First-principles data

Crystal, Symmetry, System, observed, Method, Result
Si2CO6, C2, at 10 GPa, -, DFT (LDA), calculated E_g (direct) 6.884 eV
15R-silicon carbide, -, +0.5% biaxial strain in the (0001) plane, unstrained SiC (phase not stated): hole mass = 1 m_e (mean value), AM05, m_h* (harmonic average over directions) 0.617 m0